DFT results

## La<sub>4</sub>O<sub>5</sub> (#87)
DFT (PBEsol) results
average volume per atom: 17.9 Å3/atom

## DySb<sub>2</sub>AsSe<sub>6</sub> (#11)
r2SCAN+rVV10 results
remark: 4f moments left out
magnetization M: 0.00 μB/atom

## wurtz-stannite Li<sub>2</sub>CdGeO<sub>4</sub>
hybrid DFT (HSE06) results
calculated E<sub>g</sub>^dir: 4.36 eV
density: 4.67 g/cm³
energy relative to competing phases: -41 meV atom⁻¹

## HfAs<sub>2</sub>Se<sub>2</sub> (#166)
r2SCAN+rVV10 results
density: 6.30 g/cm³
energy relative to competing phases: 20 meV atom⁻¹
cohesive energy (E<sub>coh</sub>): 4.55 eV per atom